Computed values

| Crystal | Symmetry | Case | Method | Remark | Result |
|---|---|---|---|---|---|
| MnLaSiN | P4/nmm, #129 | uniaxial strain ε = -3.6% along [001] | PBEsol | - | cell parameter a 3.817 Å; c-axis lattice parameter 8.252 Å; calculated density 6.519 g/cm^3; average distance from each atom to its closest neighbor 2.054 Å; shortest Si nearest-neighbour distance 1.762 Å; maximum distance from Si to its first-shell neighbors 1.762 Å |
| Pt8Fe3 | C2/m, #12 | - | PBEsol | without LO-TO splitting | highest-frequency Γ mode without LO–TO splitting 201 1/cm |
| Ga2AgMn | P4/mmm, #123 | - | MS-B86bl | doubtful: it includes the strain energy of another functional's geometry | heat of formation -0.09 eV/atom |
| Al5Ga3As8 | Pmm2 | - | M11 | - | calculated direct band gap 5.729 eV |